| Formula | System | Method | Remark | Result |
|---|---|---|---|---|
| W-site Ga in free-standing 2H-WSe2 single layer | - | HSE06 | a charge is only barely stable | preferred charge state when the Fermi level lies at the middle of the band gap 0.00 e; maximum stable defect charge q_max 1 e; lowest accessible stable charge state q -2 e |
| amorphous In-Ga-Zn oxide (In:Ga:Zn = 2:1:1) | O atom (bonded to 2 In and 1 Ga; 2.94 Å from the defect) at an O vacancy holding two H (charge 0; as two H on metals; the missing O was bonded to 4 In; nearest metals In at 1.9 Å, In at 2.4 Å, In at 2.6 Å, In at 3.5 Å and In at 3.6 Å) | LAK on r²SCAN geometries | such values missed their lab check; a learned potential made the glass; includes a lasting rearrangement of the glass | C_Q(¹⁷O) 5.40 MHz |